Calculated properties

| crystal | symmetry | system | theory | calculated energy gap [eV] |
|---|---|---|---|---|
| SrScCuTe3 | Cmcm | on the lattice of BaScCuTe3 | HSE | 1.07 |